According to r²SCAN, an In atom (bonded to 5 O; to 6 O without the defect; 2.47 Å from the defect) at an O vacancy holding two H (charge +2; as one H on metal and a hydroxyl; the missing O was bonded to 2 In, 1 Ga and 1 Zn; nearest metals Ga at 1.9 Å, Zn at 2.1 Å, In at 2.3 Å, In at 2.5 Å and Zn at 3.3 Å) in amorphous InGaZnO4 (cooled at 3 K/ps) (remark: not checked against measurements; a learned potential made the glass; without the cell's charged background, about 0.2 eV higher per unit of positive charge; with the core hole its sign may differ) has an initial-state In 1s binding energy relative to the average for indium in the defect-free film of 0.54 eV and an initial-state ΔBE(In 1s) vs. the same atom without the defect of 0.38 eV.